Tl-2212 (Tl$_{2}$Ba$_{2}$CaCu$_{2}$O$_{8}$) by DFT-PBEsol → calculated bandgap energy 0.0 eV
orthorhombic Ba$_{2}$In$_{2}$Se$_{5}$ (space group Pbca, #61) by r2SCAN+D3 → calculated bandgap energy 1.9 eV
ilmenite FeTiO$_{3}$, r2SCAN+U relaxed structure by B3LYP → calculated bandgap energy 2.7 eV
MnP-type IrSi (space group Pnma) by r2SCAN0 → calculated bandgap energy 0.0 eV